At the hybrid DFT (HSE06) level, Au1 Rh1 Sn1 Ti1 (space group F-43m) (remark: without LO-TO splitting) shows a top optical phonon of 184 cm⁻¹. At the hybrid DFT (HSE06) level, ZnTiGa2 (space group P4/mmm) (on the lattice of MgTiGa2) shows a calculated band gap of 0.00 eV. At the CAM-B3LYP level, Cd2 P1 Sb3 Sn2 (space group C2) (biaxially strained by -2.4% in the (001) plane) shows a calculated smallest direct gap of 2.354 eV. At the DFT-PBEsol level, Cr1 Rb1 Se4 Sn1 (space group P1) (ordered, space group P1, 67% unlike pairs) shows an energy of formation of -0.66 eV per atom. At the hybrid DFT (HSE06) level, In3 S6 Sc1 (space group R-3) (biaxially strained by -1% in the (10-10) plane) shows a calculated band gap of 2.19 eV. At the RS-DDH level, B2 Pb1 Se4 (space group I422) shows a calculated band gap of 2.45 eV. At the r²SCAN+D3(BJ) level, C<sub>14</sub>H<sub>14</sub>Cl<sub>2</sub>ZnN<sub>2</sub>O (space group P-1) (in the unit cell of C<sub>14</sub>H<sub>14</sub>Cl<sub>2</sub>HgN<sub>2</sub>O) (remark: doubtful) shows a hole mass (harmonic mean over directions) of 2.267 m_e. According to DFT-PBEsol, Co3 Ni1 Si4 Zr2 (space group P-4m2) has a density of 6.657 g/cm³, a mean distance to the nearest neighbour of 2.357 Å, a lattice constant a of 3.708 Å, a lattice constant c of 9.618 Å and a mean distance from the Zr site to its 16 nearest neighbours of 2.953 Å. At the hybrid DFT (HSE06) level, S7 Sn3 Te1 W1 (space group Pm) shows a density of states within about 0.4 eV of the Fermi level of 0.135 states/eV per atom. At the rVV10 level, C<sub>18</sub>H<sub>16</sub>N<sub>2</sub>O<sub>4</sub> (space group P-1) (at p = 3 GPa) (remark: without LO-TO splitting) shows a top optical phonon of 3163 cm⁻¹. At the SevenNet-0 (machine-learned potential) level, Pb6 S1 Se6 Te1 Zn2 (space group I4mm) shows a lowest optical phonon at the zone centre (negative if imaginary) of -112.8 cm⁻¹. At the hybrid DFT (HSE06) level, C6 Hg1 N6 Ni1 (space group Fm-3m) (in the unit cell of NiZnC<sub>6</sub>N<sub>6</sub>) shows a calculated band gap of 4.26 eV.